DFT results

orthorhombic TiAlW4 in No. 67, superlattice period 2 + 2 / GGA-PBEsol / mean Al–neighbor distance (8 nearest neighbors): 2.708 Å